DFT results

We ran DFT-PBEsol on ordered MgS$_{0.5}$Se$_{0.5}$(110) surface [I$\bar{4}$2d] (film 8.2 angstroms in thickness) and found that its electron affinity is 3.39 eV.
When Hg$_{2}$ZnTe$_{3}$(100) surface [I$\bar{4}$m2] (film 9.0 angstroms in thickness) is calculated with DFT-HSE06, the electron affinity is 3.88 eV.
When the (10-11) surface of Nb2O3 [R-3] (12.5 Å film) is calculated with DFT-r2SCAN, the electron affinity is 4.02 eV.
We ran r2SCAN+D3(BJ) on a sheet of VTe2H [R3m] (1 layer) and found that its electron affinity is 4.04 eV.
We ran DFT-HSE06 on a (11-20) film of SrHgO2 (about 12 Å thick, with Mg for the outermost Hg) and found that its electron affinity is 1.73 eV.
We ran DFT-PBEsol on the (100) surface of Ba2ThAg2Se5 [C2/m] (19.0 Å film) and found that its electron affinity is 3.35 eV.
When GaAlNP(11$\bar{2}$0) surface [P3m1] (film 7.0 angstroms in thickness) is calculated with WC, the electron affinity is 4.10 eV.
When a (11-20) film of LiCrSe2 (about 7 Å thick ({110} on the underlying cubic axes), with Cu for the outermost Li) is calculated with EV93, the electron affinity is 4.36 eV.
We ran HSE03 on RbBa$_{2}$TaO$_{5}$(100) surface [Immm] (film 8.1 angstroms in thickness) and found that its electron affinity is 0.90 eV.
When RbLiHgF$_{6}$(11$\bar{2}$0) surface [P312] (film 10.8 angstroms in thickness) is calculated with HSE12s+SOC, the electron affinity is 8.15 eV.
When the (11-20) surface of NaHS [R3m] (15.5 Å film) is calculated with r2SCAN+D4, the electron affinity is 1.77 eV.
When Sr$_{3}$Cd$_{2}$P$_{4}$(010) surface [C2/m] (film 8.6 angstroms in thickness) is calculated with DFT-r2SCAN, the electron affinity is 2.74 eV.
We ran DFT-PBEsol on Cs$_{2}$TlSb(010) surface [P2$_{1}$/m] (film 7.1 angstroms in thickness) and found that its electron affinity is 1.99 eV.
When KAuC$_{2}$(110) surface [P4/mmm] (film 6.0 angstroms in thickness) is calculated with HSE12, the electron affinity is 2.23 eV.
We ran DFT-r2SCAN on CsBr$_{2}$(110) surface [I4/mmm] (film 6.9 angstroms in thickness) and found that its electron affinity is 3.50 eV.
When LaZnPO(100) surface [P4/nmm] (film 10.0 angstroms in thickness) is calculated with r2SCAN+rVV10, the electron affinity is 2.83 eV.